DFT results

We ran DFT-r2SCAN on SrMg$_{2}$N$_{2}$ (No. 164) and found that its ρ$_{calc}$ is 3.81 g/cm3, its signed distance to the hull of all other phases (positive above) is -29 meV per atom and its atomization energy per atom is 3.84 eV atom⁻¹.

We ran DFT-r2SCAN on Sc$_{4}$V$_{2}$O$_{9}$ (No. 165) and found that its ρ$_{calc}$ is 4.23 g/cm3, its signed distance to the hull of all other phases (positive above) is 55 meV per atom and its atomization energy per atom is 6.80 eV atom⁻¹.

When Ca$_{3}$Rh$_{2}$Bi$_{3}$ (No. 63) is calculated with DFT-r2SCAN, the ρ$_{calc}$ is 7.75 g/cm3, the signed distance to the hull of all other phases (positive above) is 35 meV per atom, the atomization energy per atom is 3.71 eV atom⁻¹ and the total DOS at the Fermi energy is 0.47 per eV per atom.

When Cr$_{36}$Al$_{18}$C$_{18}$O (No. 187) (nonmagnetic calculation) is calculated with DFT-r2SCAN, the ρ$_{calc}$ is 5.44 g/cm3, the atomization energy per atom is 4.63 eV atom⁻¹ and the total DOS at the Fermi energy is 0.659 per eV per atom.